* Ta4Sn2BaO13 [No. 8], temperature: 300: Boltzmann equation in PET-MAD, on a structure that the potential relaxed and DFT didn't coherence fraction κC/κL at room temperature (MLIP, BTE) 38.35 %, proportion of heat-carrying phonon scattering due to 4-phonon interactions at room temperature (Peierls-Boltzmann equation, machine-learning force field) 14.4 %, mean free path above which phonons carry half of the heat at room temperature (Boltzmann transport, machine-learned potential) 2.4 nm, a-axis lattice thermal conductivity at room temperature (BTE, machine-learned potential) 1.39 W/m-K, MLIP-BTE κl ∥ b at room temperature 1.24 W/m-K, κL along c at room temperature (MLIP-BTE) 1.50 W/m-K
* Cu2MgIn2S5 [Cm]: HSE06 volume 21.8 Å³ per atom
* GaCuOS [No. 14]: r2SCAN+rVV10 volume 16.4 Å³ per atom
* Ga3SiAs3 [R3]: r2SCAN volume 22.4 Å³ per atom
* V4Ta2O9 [No. 165]: r2SCAN+U, with HSE06's ε∞ highest phonon frequency at Γ with the non-analytical term correction 709 cm^-1
* NiMg31O32 [No. 166]: r2SCAN+U volume 9.3 Å³ per atom
* CaNiCo2O6 [Cmcm]: DD-r2SCANH calculated band gap 2.65 eV
* Cu6V2SeS7 [R3m]: r2SCAN+rVV10 volume 19.2 Å³ per atom
* NbZr5N5H2 [No. 160]: r2SCAN bulk elastic modulus 240 GPa
* W2P4TeSe3 [Pm]: r2SCAN+rVV10 E_form -0.25 eV atom⁻¹
* Pa3Er3Ba4Ra2O18 [No. 12]: HSE06 (remark: 4f levels left out) calculated band gap 5.43 eV
* Be2W2SiC4 [No. 156]: HSE06 E_form 0.05 eV atom⁻¹
* VCaKO4 [No. 2], nonmagnetic calculation: HSE06 volume 16.9 Å³ per atom
* Ba5CaP3 [P31m]: r2SCAN D_calc 3.11 g cm⁻³, formation energy with respect to competing phases 44 meV/atom, cohesive energy of the solid 3.52 eV atom⁻¹, density of states at the Fermi level 0.45 per eV per atom
* PdFe3 [No. 225]: r2SCAN shear modulus 68 GPa, E 180 GPa
* Nb4C3Cl2 [No. 164]: vdW-DF3-opt2 volume 13.8 Å³ per atom
* V6IrSi [Pm-3]: phonons alone in r2SCAN, at 300 K electronic mean free path ℓ at room temperature calculated with r²SCAN 1.6 nm
* SnTiHf2B4 [No. 166]: PBEsol shear modulus 104 GPa, E 265 GPa
* SnZnTeO6 [No. 102], temperature: 300: r2SCAN highest principal lattice thermal conductivity (LTC) at room temperature from an r2SCAN phonon BTE calculation 14.69 W/m-K, direction-averaged phonon thermal conductivity of the isotopically pure crystal at room temperature from the Boltzmann transport equation with r2SCAN 14.66 W/m-K, Γ_4ph/Γ_total of heat-carrying phonons at room temperature (r2SCAN, BTE) 6.0 %, phonon mean free path at which the normalized cumulative κL reaches 0.5 (BTE with r2SCAN, T = 300 K) 59.1 nm, lattice thermal conductivity along the a axis at room temperature from the Boltzmann transport equation with r2SCAN 14.07 W/m-K, lattice thermal conductivity along the b axis at room temperature (BTE, r2SCAN) 14.07 W/m-K
* BiAuP2S6 [R3]: r2SCAN D_calc 4.54 g cm⁻³, formation energy with respect to competing phases 21 meV/atom, cohesive energy of the solid 3.31 eV atom⁻¹
* potassium dichloroiodate (KICl2) [No. 62]: r2SCAN+rVV10 magnetic moment per atom 0.00 μB per atom
* Os3ReBaSi4 [No. 8]: r2SCAN D_calc 10.62 g cm⁻³, cohesive energy of the solid 6.24 eV atom⁻¹, density of states at the Fermi level 0.435 per eV per atom
* hexagonal tantalum disilicide(0001) surface: r2SCAN+rVV10 work function Φ 4.27 eV; vs expt.: TaSi2 (P6222): work function 4.71 eV (298 K)
* Al3Ca(11-23) surface [No. 194]: r2SCAN specific surface energy 0.94 J/m^2